Computed values

SiO2/4H-SiC(1-100), C atom (bonded to 4 Si at 1.84 to 1.91 Å; 3.2 Å from the defect's centre; 1.9 Å into the 4H-SiC from the interface) at a C vacancy (charge -2; 3.7 Å into the 4H-SiC from the interface) in a stack by r2SCAN ΔSCF on HSE06 geometries (remark: atoms' shifts narrowly missed their lab check; one small model of the interface) => C 1s XPS chemical shift from the mean binding energy in the defect-free 4H-SiC interior -0.98 eV
bare monoclinic HfO2(-111), C atom (bonded to O, and to Hf of the surface) of intact adsorbed CO, coverage 0.76 per nm² by HSE06 ΔSCF on r2SCAN+rVV10 geometries (remark: not checked against measurements; less sure, as electrons probably drifted into a level that the hole pulls down) => ΔBE(C 1s) vs. C bonded to O in CO(g) -1.78 eV
α-cristobalite SiO2(101) slab with single (Q3) silanols at a coverage of 4.9 nm⁻², C atom (in C6H20HfN3O3Zr; bonded to 3 H and N; one of 6 alike) of the adsorbed product of the step Zr-O-H* + Hf(NMe2)4 → Zr-O-Hf(NMe2)3* + HNMe2 (earlier: ZrCl4 binds at O-H and loses Cl as HCl, then H2O replaces the grafted group's Cl with OH, releasing HCl (three times)), adsorbed at an areal density of 0.61/nm² by r2SCAN ΔSCF on r2SCAN+rVV10 geometries (remark: not checked against measurements; the product may have lower forms) => carbon 1s core-electron binding-energy shift relative to C bonded to 3 H and N in gaseous Hf(NMe2)4, averaged over 8 such atoms -0.17 eV, initial-state C 1s chemical shift relative to C bonded to 3 H and N in gaseous Hf(NMe2)4, averaged over 8 such sites 0.47 eV, final-state part of the C 1s binding-energy shift vs. the mean of 8 C atoms bonded to 3 H and N in gas-phase Hf(NMe2)4 -0.64 eV
Ir(111)-(2×2)-O (θ = 1/4, fcc sites), C atom (in C7H9Ru; bonded to H, 2 C and Ru; one of 4 alike) of the adsorbed product of the step Ru(EtCp)2 → Ru(EtCp)* + EtCp*, adsorbed at an areal density of 0.98/nm² by r2SCAN ΔSCF on r2SCAN+rVV10 geometries (remark: not checked against measurements; the product may have lower forms) => core-level C 1s binding-energy shift (relative to C bonded to H, 2 C and Ru in gaseous Ru(EtCp)2, the lower in binding energy of 2 such, after adding the adsorbate-free surface's work function) 0.29 eV, initial-state part of the C 1s shift (relative to C bonded to H, 2 C and Ru in gaseous Ru(EtCp)2, the lower in binding energy of 2 such, after adding the adsorbate-free surface's work function) 2.30 eV, final-state (screening) part of the C 1s shift (relative to C bonded to H, 2 C and Ru in gaseous Ru(EtCp)2, the lower in binding energy of 2 such, after adding the adsorbate-free surface's work function) -2.01 eV
pristine monoclinic ZrO2(-111), C atom (bonded to 3 H and C; one of 6 alike) of intact adsorbed SiH2(NHtBu)2, adsorbed at an areal density of 0.75/nm² by r2SCAN ΔSCF on r2SCAN+rVV10 geometries (remark: not checked against measurements) => core-level C 1s binding-energy shift (relative to C bonded to 3 H and C in gaseous SiH2(NHtBu)2) -0.35 eV, initial-state part of the C 1s shift (relative to C bonded to 3 H and C in gaseous SiH2(NHtBu)2) 0.66 eV, final-state (screening) part of the C 1s shift (relative to C bonded to 3 H and C in gaseous SiH2(NHtBu)2) -1.01 eV
bare (10-10) facet of hexagonal wurtzite ZnO, C atom (bonded to 2 H, C and S) of intact adsorbed EtSH, adsorbed at an areal density of 0.75/nm² by r2SCAN ΔSCF on r2SCAN+rVV10 geometries (remark: not checked against measurements; at best metastable, as a reacted form is lower) => ΔBE(C 1s) relative to C bonded to 2 H, C and S in gaseous C2H5SH -0.29 eV, initial-state part of the C 1s shift (relative to C bonded to 2 H, C and S in gaseous EtSH) 1.06 eV, final-state (screening) part of the C 1s shift (relative to C bonded to 2 H, C and S in gaseous EtSH) -1.35 eV
β-Si3N4(0001) with 6.0 F and 6.0 NH per nm², C atom (bonded to 3 H and C; 2.6 Å above the adsorbate-free surface's top heavy atom; one of 2 alike) of intact adsorbed AlEt3, adsorbed at an areal density of 0.67/nm² by HSE06 ΔSCF on r2SCAN+rVV10 geometries (remark: not checked against measurements; at best metastable, as a reacted form is lower) => C 1s binding energy shift relative to C bonded to 3 H and C in gas-phase AlEt3 -1.17 eV
cubic diamond (carbon), S-vacancy complex, charge 0, atom: C with 4 C at 1.54 to 1.57 Å, 3.1 Å from the defect by r2SCAN ΔSCF (remark: such values missed their lab check; one k-point can split like atoms by about 0.3 eV) => change in carbon 1s binding energy from its perfect-crystal value 0.13 eV, initial-state C 1s binding-energy shift with respect to the pristine crystal 0.22 eV, core-hole screening component of the carbon 1s XPS chemical shift vs. the defect-free crystal -0.09 eV
bare Co(0001), C atom (bonded to H, C and N; one of 2 alike) of intact adsorbed 1,3-dimethylimidazol-2-ylidene, coverage 1.19 per nm² by r2SCAN ΔSCF on r2SCAN+rVV10 geometries (remark: not checked against measurements; the hole is probably overscreened in this small cell; a charge-transfer final state, so the main line may lie higher) => core-level C 1s binding-energy shift (relative to C bonded to H, C and N in gaseous IMe, after adding the adsorbate-free surface's work function) 0.09 eV, final-state (screening) part of the C 1s shift (relative to C bonded to H, C and N in gaseous IMe, after adding the adsorbate-free surface's work function) -1.97 eV
(0001)-oriented hexagonal La2O3 with a hydroxylated surface carrying 10.0 OH sites per nm², C atom (in C2H3O2; bonded to 2 O and C) of the adsorbed product of the step OH* + AcOH → OAc* + H2O, adsorbed at an areal density of 0.83/nm² by HSE06 ΔSCF on r2SCAN+rVV10 geometries (remark: not checked against measurements; one of several forms of this termination; the surface is metastable, as it has a lower form; the product may have lower forms; a little less sure, as it converged slowly) => C 1s BE shift (reference: C attached to C and 2 O in AcOH vapor) -2.61 eV
p(2×2) asymmetric-dimer reconstruction of clean Ge(100), C atom (bonded to 3 H and C) of intact adsorbed Pt(MeCp)Me3, adsorbed at an areal density of 0.78/nm² by PBEsol ΔSCF on r2SCAN+rVV10 geometries (remark: not checked against measurements; partly dissociated, with a bond stretched by over 18%; at best metastable, as a reacted form is lower) => core-level C 1s binding-energy shift (relative to C bonded to 3 H and C in gaseous Pt(MeCp)Me3) -1.06 eV
clean α-Al2O3(0001) slab, C atom (in CO; bonded to O, and to Al of the surface) of the adsorbed product of the step CCTBA → CO* + C11H10Co2O5* (CCTBA dissociates at its Co-C bond), adsorbed at an areal density of 0.73/nm² by PBEsol ΔSCF on r2SCAN+rVV10 geometries (remark: not checked against measurements; the product may have lower forms; less sure, as electrons probably drifted into a level that the hole pulls down; functionals disagree widely) => core-level C 1s binding-energy shift (relative to C bonded to O and Co in gaseous CCTBA, a mean over 6 such atoms) -0.03 eV
Mo(110) (clean surface), C atom (bonded to 3 H and Pt, and to Mo of the surface; one of 2 alike) of intact adsorbed Pt(MeCp)Me3, adsorbed at an areal density of 0.89/nm² by r2SCAN ΔSCF on r2SCAN+rVV10 geometries (remark: not checked against measurements; partly dissociated, with a bond stretched by over 18%) => C 1s BE shift (adsorbate-free surface WF added, ref. C bonded to 3 H and Pt in MeCpPtMe3 gas) -0.65 eV, initial-state part of the C 1s shift (relative to C bonded to 3 H and Pt in gaseous Pt(MeCp)Me3, after adding the adsorbate-free surface's work function) 1.73 eV, final-state (screening) part of the C 1s shift (relative to C bonded to 3 H and Pt in gaseous Pt(MeCp)Me3, after adding the adsorbate-free surface's work function) -2.38 eV
pristine surface of amorphous InGaZnO4, C atom (bonded to O and Co; C-O 1.14 Å, C-Co 1.76 Å; one of 5 alike) of intact adsorbed dicobalt hexacarbonyl tert-butylacetylene, adsorbed at an areal density of 0.86/nm² by HSE06 ΔSCF on r2SCAN+rVV10 geometries (remark: not checked against measurements; one small patch, and a learned potential made the glass; less sure, as electrons probably drifted into a level that the hole pulls down) => core-level C 1s binding-energy shift (relative to C bonded to O and Co in gaseous CCTBA, a mean over 6 such atoms) 0.13 eV
surface-hydroxylated bixbyite-structured In2O3(111) bearing 3.4 bridge-bonded OH per nm², C atom (in C5HF6O2; bonded to O and 2 C; one of 2 alike) of reacted hexafluoroacetylacetone (enol) (split into C5HF6O2 (on In) and H (on O)), adsorbed at an areal density of 0.56/nm² by PBEsol ΔSCF on r2SCAN+rVV10 geometries (remark: not checked against measurements; other products may be lower; less sure, as electrons probably drifted into a level that the hole pulls down) => core-level C 1s binding-energy shift (relative to C bonded to O and 2 C in gaseous Hhfac, a mean over 2 such atoms) -2.66 eV
Cu(100) (clean surface), C atom (in C5H5; bonded to H and 2 C, and to 2 Cu of the surface) of reacted MgCp2 (split into C5H5Mg (on Cu) and C5H5 (on Cu)), adsorbed at an areal density of 0.99/nm² by r2SCAN ΔSCF on r2SCAN+rVV10 geometries (remark: not checked against measurements; other products may be lower) => core-level C 1s binding-energy shift (relative to C bonded to H, 2 C and Mg in gaseous MgCp2, after adding the adsorbate-free surface's work function) -1.10 eV, initial-state part of the C 1s shift (relative to C bonded to H, 2 C and Mg in gaseous MgCp2, after adding the adsorbate-free surface's work function) 1.54 eV, final-state (screening) part of the C 1s shift (relative to C bonded to H, 2 C and Mg in gaseous MgCp2, after adding the adsorbate-free surface's work function) -2.64 eV
bare Ru(0001), C atom (in C6H14NSi; bonded to 3 H and C; one of 4 alike) of reacted SiH3(NiPr2) (split into C6H14NSi (on Ru) and 3 × H (on Ru)), coverage 0.99 per nm² by r2SCAN ΔSCF on r2SCAN+rVV10 geometries (remark: not checked against measurements; other products may be lower; the hole is probably overscreened in this small cell; a charge-transfer final state, so the main line may lie higher) => C 1s binding energy shift with respect to C bound to 3 H and another C in gaseous SiH3(NiPr2) (adsorbate-free surface's work function added) -0.67 eV
h-boron nitride, C incorporated on the B sublattice adjacent to a N-site vacancy, at the measured lattice, charge 0, atom: C with 2 N at 1.38 Å, part of the defect by r2SCAN ΔSCF (remark: such values missed their lab check) => C 1s XPS chemical shift vs. C on the N site (q = -1) 5.72 eV, initial-state contribution to the C 1s core-level shift relative to substitutional C on the N site in charge state -1 6.01 eV, final-state relaxation contribution to the C 1s BE shift (reference: C on the N sublattice at charge -1) -0.29 eV
bare TiO2 rutile (110) surface, C atom (in C3H9Si; bonded to 3 H and Si; C-Si 1.86 Å; one of 2 alike) of reacted SiMe3Cl (split into C3H9Si (on O) and Cl (on Ti)), adsorbed at an areal density of 0.87/nm² by HSE06 ΔSCF on r2SCAN+rVV10 geometries (remark: not checked against measurements; other products may be lower) => ΔE_B(C 1s) relative to C bound to one Si and 3 H in gaseous (CH3)3SiCl -0.99 eV
clean GaN(10-10) surface, C atom (in C4H13N2Si; bonded to 3 H and N; C-N 1.45 Å; one of 2 alike) of reacted SiH(NMe2)3 (split into C4H13N2Si (on Ga and N) and C2H6N (on Ga)), adsorbed at an areal density of 1.01/nm² by r2SCAN ΔSCF on r2SCAN+rVV10 geometries (remark: not checked against measurements; other products may be lower) => ΔBE(C 1s) vs. C bonded to 3 H and N in SiH(NMe2)3(g) -0.42 eV, initial-state component of the C 1s chemical shift with respect to C with one N and 3 H neighbours in tris(dimethylamino)silane vapour 0.89 eV, relaxation contribution to the C 1s BE shift relative to C bonded to 3 H and N in the free SiH(NMe2)3 molecule -1.31 eV
(111) face of TiN with NH filling all positions of the missing next nitrogen layer, C atom (bonded to 3 H and C; one of 2 alike) of intact adsorbed AlMe2(OiPr), adsorbed at an areal density of 1.08/nm² by RPBE ΔSCF on r2SCAN+rVV10 geometries (remark: not checked against measurements; an idealized termination; the hole is probably overscreened in this small cell) => core-level C 1s binding-energy shift (relative to C bonded to 3 H and C in gaseous AlMe2(OiPr), after adding the adsorbate-free surface's work function) -2.34 eV
bare NiSi(010), in the setting Pnma, whose b is the shortest axis, C atom (bonded to 2 H and O, and to Si of the surface) of intact adsorbed HCHO, coverage 0.89 per nm² by r2SCAN ΔSCF on r2SCAN+rVV10 geometries (remark: not checked against measurements; the thin slab distorts; the surface is metastable, as it has a lower form) => ΔBE(C 1s) vs. C bonded to 2 H and O in HCHO(g) (adsorbate-free surface work function added) -4.87 eV, initial-state part of the C 1s shift (relative to C bonded to 2 H and O in gaseous HCHO, after adding the adsorbate-free surface's work function) -0.95 eV, final-state (screening) part of the C 1s shift (relative to C bonded to 2 H and O in gaseous HCHO, after adding the adsorbate-free surface's work function) -3.92 eV
Si(100)(2×1) with 0.5 ML NH2 and 0.5 ML H paired on each dimer, with NH2 confined to one side of the row, C atom (in C5H2F6O2; bonded to O and 2 C, and to Si of the surface) of reacted hexafluoroacetylacetone (enol) (inserted into a surface Si-Si bond), adsorbed at an areal density of 0.85/nm² by HSE06 ΔSCF on r2SCAN+rVV10 geometries (remark: not checked against measurements; other products may be lower) => XPS chemical shift of C 1s referenced to C bound to O and 2 C in gaseous Hhfac, with bond lengths to heavy atoms of 1.23, 1.43 and 1.54 Å -3.54 eV
dimer-reconstructed Si0.5Ge0.5(100) bearing OH on Si and H on Ge in all dimers, in an alternating left-right pattern along the row, C atom (in C2H4; bonded to 2 H and C, and to Ge of the surface) of reacted C2H4 (inserted into a surface Ge-Si bond), adsorbed at an areal density of 0.82/nm² by r2SCAN ΔSCF on r2SCAN+rVV10 geometries (remark: not checked against measurements; one random arrangement of the alloy; other products may be lower) => C 1s BE shift (reference: C attached to C and 2 H in C2H4 vapor) -2.30 eV, initial-state contribution to the C 1s core-level shift relative to C bonded to 2 H and C in gas-phase C2H4 0.31 eV, ΔBE_final-state(C 1s) vs. C bonded to 2 H and C in C2H4(g) -2.61 eV
clean AlN(10-10) surface, C atom (bonded to 2 H, C and Ga, and to Al of the surface) of intact adsorbed GaEt3, adsorbed at an areal density of 1.08/nm² by HSE06 ΔSCF on r2SCAN+rVV10 geometries (remark: not checked against measurements; at best metastable, as a reacted form is lower) => CLS of C 1s relative to C bonded to 2 H, C and Ga in triethylgallium vapour -0.46 eV
bare GaAs(110), C atom (bonded to 3 H and N; one of 6 alike) of intact adsorbed ZrCp(NMe2)3, coverage 0.74 per nm² by HSE06 ΔSCF on r2SCAN+rVV10 geometries (remark: not checked against measurements) => C 1s CLS w.r.t. C coordinated to 3 H and 1 N in the free CpZr(NMe2)3 molecule -0.22 eV
4H-silicon carbide, B incorporated on the Si sublattice adjacent to Ge incorporated on the Si sublattice, 4H polytype, charge -1, on the Si site with 4 C at 1.89 to 1.90 Å, atom: C with 1 B at 1.74 Å, 2 Si at 1.88 Å and 1 Ge at 1.96 Å, 1.7 Å from the defect by r2SCAN ΔSCF (remark: such values missed their lab check) => carbon 1s core-electron binding energy minus its value at the same site in the defect-free lattice -0.54 eV, ΔE_B(C 1s) relative to the perfect-crystal C site average -0.51 eV, initial-state C 1s binding-energy shift with respect to the corresponding site in the pristine crystal -0.40 eV, final-state contribution to the C 1s core-level shift relative to the same site in the perfect crystal -0.14 eV